[PBEsol] HfSn2, slab cut parallel to the (0001) plane, about 13 Å thick, with antimony in place of the outermost tin: avg. NN distance r_NN = 2.936 Å, out-of-plane distance between the outermost atoms = 10.43 Å, minimum distance d_min from a substitution site to any atom in the rest of the slab = 3.032 Å
[PBE] rhombohedral CoAuIn4 (11-20) surface [R-3m], 6.8 Å slab: avg. NN distance r_NN = 2.667 Å, z_max − z_min of the slab's atomic positions = 5.000 Å, shortest interatomic distance = 2.622 Å
[PBEsol] Ge2STe [Cm], (010) surface, 9.9 Å film: avg. NN distance r_NN = 2.509 Å, z_max − z_min of the slab's atomic positions = 8.136 Å, shortest interatomic distance = 2.285 Å
[PBEsol] tetragonal MnFeNi2 (100) surface [I-4m2], 5.2 Å slab (remark: not the ground state): avg. NN distance r_NN = 2.390 Å, z_max − z_min of the slab's atomic positions = 3.864 Å, shortest interatomic distance = 2.361 Å
[PBE] FeCoB2 [Amm2], (010) surface, 8.6 Å film: avg. NN distance r_NN = 1.941 Å, z_max − z_min of the slab's atomic positions = 7.136 Å, shortest interatomic distance = 1.768 Å
[PBEsol] rhombohedral HfZrCN (11-20) surface [R3m], 4.9 Å slab: avg. NN distance r_NN = 2.214 Å, z_max − z_min of the slab's atomic positions = 3.291 Å, shortest interatomic distance = 2.177 Å
[PBE] zinc-blende InP [F-43m], (110) surface, 12.6 Å film: avg. NN distance r_NN = 2.559 Å, z_max − z_min of the slab's atomic positions = 11.00 Å, shortest interatomic distance = 2.541 Å
[PBEsol] monoclinic HfZrO4 (001) surface [P21/m], 21.4 Å slab (remark: doubtful: the cells may differ in a second way, such as a distortion that only some of them made, so their differences needn't come from the stated change): avg. NN distance r_NN = 2.037 Å, z_max − z_min of the slab's atomic positions = 20.45 Å, shortest interatomic distance = 1.983 Å
[PBEsol] zinc-blende ZnSe (110) surface [F-43m], 12.0 Å slab: avg. NN distance r_NN = 2.405 Å, z_max − z_min of the slab's atomic positions = 10.33 Å, shortest interatomic distance = 2.381 Å
[PBEsol] zinc-blende AlP (110) surface, 13.6 Å slab: avg. NN distance r_NN = 2.347 Å, z_max − z_min of the slab's atomic positions = 11.97 Å, shortest interatomic distance = 2.320 Å
[PBE] trigonal PdNiBi2 (10-10) surface [P-3m1], 11.0 Å slab: avg. NN distance r_NN = 2.703 Å, z_max − z_min of the slab's atomic positions = 9.483 Å, shortest interatomic distance = 2.682 Å
[PBEsol] trigonal TaNbN (11-20) surface [P3m1], 6.2 Å slab: avg. NN distance r_NN = 2.071 Å, z_max − z_min of the slab's atomic positions = 4.608 Å, shortest interatomic distance = 2.008 Å
[PBEsol] orthorhombic HfSnO4 (010) surface [Cmmm], 6.8 Å slab: avg. NN distance r_NN = 1.991 Å, z_max − z_min of the slab's atomic positions = 6.432 Å, shortest interatomic distance = 1.926 Å
[PBEsol] hexagonal RuIr (11-20) surface [P-6m2], 5.4 Å slab: avg. NN distance r_NN = 2.557 Å, z_max − z_min of the slab's atomic positions = 3.837 Å, shortest interatomic distance = 2.547 Å
[PBE] orthorhombic PdNiGeSi (100) surface [Pmn21], 5.0 Å slab: avg. NN distance r_NN = 2.341 Å, z_max − z_min of the slab's atomic positions = 3.366 Å, shortest interatomic distance = 2.258 Å
[r2SCAN] rutile SnO2 (001) surface [P42/mnm], 6.4 Å slab: avg. NN distance r_NN = 1.984 Å, z_max − z_min of the slab's atomic positions = 5.076 Å, shortest interatomic distance = 1.963 Å
[PBE] orthorhombic Ti2NbN3 (010) surface [Immm], 4.3 Å slab: avg. NN distance r_NN = 2.107 Å, z_max − z_min of the slab's atomic positions = 2.304 Å, shortest interatomic distance = 2.100 Å
[PBEsol] trigonal AuNiPdSn (11-20) surface [P3m1], 8.0 Å slab: avg. NN distance r_NN = 2.503 Å, z_max − z_min of the slab's atomic positions = 6.374 Å, shortest interatomic distance = 2.471 Å
[PBEsol] In2Ga2Te3Se, two-dimensional structure: avg. NN distance r_NN = 2.650 Å, out-of-plane distance between the outermost atoms = 5.351 Å, a = 4.096 Å, unit cell dimension b = 7.076 Å, Se–neighbour distance averaged over the 3 closest atoms = 2.645 Å, Te–neighbour distance averaged over the 3 closest atoms = 2.720 Å
[r2SCAN] orthorhombic B3NP2 (100) surface [Imm2], 4.5 Å slab: avg. NN distance r_NN = 1.657 Å, z_max − z_min of the slab's atomic positions = 3.461 Å, shortest interatomic distance = 1.443 Å
[PBEsol] rhombohedral FePt (11-20) surface [R-3m], 9.4 Å slab: avg. NN distance r_NN = 2.569 Å, z_max − z_min of the slab's atomic positions = 7.920 Å, shortest interatomic distance = 2.477 Å
[PBEsol] Cu2SnS3 [Cc], (010) surface, 17.1 Å film: avg. NN distance r_NN = 2.281 Å, z_max − z_min of the slab's atomic positions = 15.60 Å, shortest interatomic distance = 2.192 Å
[r2SCAN] ZrTi2N3 [P-3m1], (10-10) surface, 10.6 Å film: avg. NN distance r_NN = 2.055 Å, z_max − z_min of the slab's atomic positions = 9.474 Å, shortest interatomic distance = 1.948 Å
[PBEsol] rhombohedral ZnSiN2 (11-20) surface [R3m], 9.2 Å slab: avg. NN distance r_NN = 1.761 Å, z_max − z_min of the slab's atomic positions = 8.432 Å, shortest interatomic distance = 1.640 Å